Simulation summary

- Ti₂AlC in P6₃/mmc, No. 194: r2SCAN ⟨q_Bader⟩ (Ti) 1.45 e, ⟨q_Bader⟩ (Al) -0.82 e, ⟨q_Bader⟩ (C) -2.07 e
- perovskite SrTiO3, (110) film clamped to the lattice of CaRuO3, space group Imm2, pseudocubic axes a ≤ b, single domain at 0 K and fixed strain: r2SCAN+rVV10 with PBEsol's Born charges and ε∞ (remark: this method missed its lab check; a very soft mode makes the permittivity uncertain normal to the film; functionals disagree over twofold along one direction; functionals disagree on whether it's polar; the cell is polar, so this may be a frozen ferroelectric's response; omits the quantum motion that keeps real SrTiO3 non-polar) minimum principal static relative permittivity 112, intermediate principal static dielectric constant 450, max. principal static k-value 1220